[HSE06 hybrid DFT] cubic boron nitride, S_N-C_B complex, charge +1, spin 1/2, about C3v symmetry, nucleus: N with 1 C at 1.46 Å and 3 B at 1.56 to 1.61 Å, 1.46 Å from the atom with the most spin, mean of 3 alike: isotropic ¹⁴N hyperfine coupling a = 5.49 MHz, axial ¹⁴N hyperfine coupling b (A∥ = a + 2b) = 0.65 MHz, quadrupole coupling eQVzz/h of ¹⁴N = 2.61 MHz, field-gradient asymmetry η = 0.03, net spin on the atom (in its Voronoi cell) = 0.004 electrons, net s spin on the atom (in its PAW sphere) = 0.001 electrons
[PBEsol on HSE06 geometries] aluminum nitride, V_Al-Y_Al complex, charge -2, spin 1/2, about Cs symmetry, nucleus: N with 4 Al at 1.87 to 2.23 Å, 2.82 Å from the atom with the most spin: isotropic ¹⁴N hyperfine coupling a = 8.31 MHz, axial ¹⁴N hyperfine coupling b (A∥ = a + 2b) = 3.69 MHz, quadrupole coupling eQVzz/h of ¹⁴N = 0.57 MHz, net spin on the atom (in its Voronoi cell) = 0.074 electrons